Computed values

the reaction SiCl3OH* → SiCl3* + OH* on Si-terminated tetragonal WSi2(112) precovered with 12.9 O per nm², 1.24 nm² cell / r2SCAN+rVV10//rev-vdW-DF2 (remark: the same calculation in rev-vdW-DF2 missed its lab check on clean surfaces' barriers; the surface itself rearranges; the layer rearranges into a higher form than its reference, and a lower one may exist; may include a further rebuilding of the surface; only an estimate, as no saddle converged) / activation barrier for the back reaction starting from separately adsorbed products 2.19 eV
Ni2Al3 in P-3m1, Pt diffusion by exchange with a vacancy, occupying the Al lattice site, associated with a missing Al atom / optB86b-vdW on r2SCAN geometries (remark: not checked against measurements; the host rearranges differently round the pair and the lone vacancy; in the lowest pair an atom of Ni has filled the Al vacancy and left its own site empty) / impurity–vacancy binding energy (positive if attractive) 0.53 eV
hydroxylated monoclinic HfO2(001), with 7.6 bridging OH per nm², recoil ejection of O from the surface, kick along the outward normal to the O atom, which has 2 O-Hf bonds to the surface and lies 0.78 Å below the highest atom, 1.06 nm² cell at 0 K / r2SCAN molecular dynamics (remark: not checked against measurements; from the kinematics of one elastic head-on hit from behind, so not a sputtering threshold) / minimum He projectile energy E_min for the threshold recoil 17.5 eV / minimum Ne projectile energy E_min for the threshold recoil 11.3 eV / minimum Ar projectile energy E_min for the threshold recoil 13.7 eV / minimum Kr projectile energy E_min for the threshold recoil 20.8 eV / minimum Xe projectile energy E_min for the threshold recoil 28.9 eV / critical electron-beam energy for recoil ejection 76.0 keV
amorphous Y2Si2O7, reaction Y-O + NH3 → Y-NH2 + H-O of one molecule with one Y-O bond, at one 2.3 Å bond picked as typical, with the attacked Y bonded to 7 O, and the leaving O to 4 Y at angles of 98°, 105° and 125° to the bond / r2SCAN+rVV10 (remark: this method missed its lab check on reaction energies; a learned potential made the glass; other bonds change too; the search is unsure in glasses with a metal; the attacked bond doesn't fully break) / ΔGr (T = 25 °C, pi = 1 bar for every gas) 1.37 eV / ΔGr (T = 400 °C, pi = 1 bar for every gas) 2.01 eV / ΔGr (T = 900 °C, pi = 1 bar for every gas) 2.82 eV
Al7BN8 in Cm, substitutional Sc impurity at the Al site, alloy with ordered site occupancy, 4b crystallographic site with 4 adjacent nitrogen atoms, 1.90 Å away on average / DD-RSH-CAM (remark: a charge may not be stable; the carriers may be the host's own; a further charge may be stable) / minimum stable charge q_min -4 e
W in Im-3m, random substitution of tungsten by sulfur, 6.0 defects per 100 lattice sites / DFT (PBEsol) (remark: not fully relaxed) / smallest nearest-neighbour separation between sulfur atoms 2.84 Å / closest S···W contact 2.33 Å / smallest nearest-neighbour separation between tungsten atoms 2.65 Å
SiO2 (amorphous, 1.4 free OH/nm²), one impact of a neutral 25 eV Cl atom, normal impact, in-plane distance from the aim point 0.34 Å for O (depth 0.6 Å) and 1.46 Å for Si (depth 1.2 Å), sample at 0 K, depths referenced to the topmost host atom, negative outward / r2SCAN molecular dynamics (remark: one trajectory, not a mean; a learned potential made the glass) / projectile KE after 0.8 fs 25.08 eV / projectile KE after 6.2 fs 25.18 eV / projectile KE after 11.5 fs 24.72 eV / projectile KE after 17.2 fs 19.22 eV / projectile KE after 22 fs 10.80 eV / projectile KE after 25 fs 7.03 eV
zinc-blende InP in F-43m, P on In's site next to Si on In's site, in its lowest form at each charge / DFT (r2SCAN) / P_min (q = +2, EF at VBM), lowest principal value of the elastic dipole tensor Pij (P > 0 for expansion) -13.6 eV / elastic dipole tensor, middle principal component, q = +2, EF at VBM, positive if the defect expands the lattice -13.1 eV / largest elastic dipole eigenvalue at charge +2, Fermi energy at the valence-band maximum (positive if the lattice expands) -3.4 eV